[MACE-MPA-0 (machine-learned potential)] WRu4Al3 in #139: V/N = 14.0 A^3/atom
[SevenNet-0 (machine-learned potential)] Ba2La2O2Se3 in C2/m: bulk modulus = 34 GPa
[DFT-r2SCAN] La4Ag3Zn in P4/mmm, at 4 GPa: V/N = 25.7 A^3/atom
[DFT-r2SCAN] K2NaInI4 in #10, uniaxial strain ∥ [010]: -0.75% (remark: without LO-TO splitting): highest Γ-point phonon frequency = 131 1/cm
[DFT-r2SCAN] ordered Ge0.7Si0.3 in #160, (11-20)-plane biaxial strain: +2.4%: E_strain = 14.15 meV per atom, avg. in-plane stress (+ = tension) = 4.150 GPa
[WC] Mn6N in P-31m, -1.6% biaxial strain in the (0001) plane: mean density of states in a window of roughly ±0.2 eV centred on E_F = 1.063 states/eV per atom
[DFT-HSE06] ZrW2Si6 in #21: computed band gap = 0.00 eV
[PET-MAD-S 1.6 (machine-learned potential)] CsCuF5 in #71: frequency of the lowest Γ-point optical mode (negative values denote imaginary frequencies) = 56.31 1/cm